Simulation summary

compound & space group & system & method & thermoelectric power (TEP) at 600 K with doping of 1e+18 per cubic centimetre [μV K⁻¹] & thermoelectric power (TEP) at 600 K with doping of 1e+19 per cubic centimetre [μV K⁻¹] & thermoelectric power (TEP) at 600 K with doping of 1e+20 per cubic centimetre [μV K⁻¹] & thermoelectric power (TEP) at 600 K with doping of 1e+21 per cubic centimetre [μV K⁻¹] \\
\hline
InLaTeO6 & P312 & hole-type charge carriers & HSE06 + SOC & 839 & 641 & 443 & 247 \\